Calculated properties

[MACE-MPA-0 (machine-learned potential)] Pb2SSe (space group P4/mmm), (110) surface, 9.2 Å film: surface energy = 0.22 J/m2
[WC] Ti₃N₂ (space group R-3c), (0001) slab, 9.5 Å film (remark: doubtful: it includes the strain energy of another functional's geometry): surface energy = 3.22 J/m2
[r²SCAN] Ti₂CN (space group Pmmn), (100) slab, 9.0 Å film (remark: doubtful: it includes the strain energy of another functional's geometry): surface energy = 3.51 J/m2
[PET-OMAD-S (machine-learned potential)] chalcopyrite MgSiAs₂, (110) slab, 4.2 Å film: surface energy = 0.61 J/m2
[LDA] Nb2CN (space group P4/mmm), (110) surface, 8.8 Å film (remark: doubtful: it includes the strain energy of another functional's geometry): surface energy = 1.80 J/m2
[LAK] ordered Hg₀.₂₅Zn₀.₇₅S (space group Cm), (010) slab, 3.9 Å film (remark: doubtful: it includes the strain energy of another functional's geometry): surface energy = 0.33 J/m2
[non-SCC DFTB (tight binding)] orthorhombic tridymite (SiO₂) (space group C222₁), (110) slab, 4.4 Å film: surface energy = 0.71 J/m2; vs observed: SiO2 (amorphous): mean surface energy = 0.26 J/m² (296 K, total surface energy, anhydrous, heat of solution)
[PBE] Ba₂AgSb (space group Fm-3m), (110) slab, 14.8 Å film: surface energy = 0.42 J/m2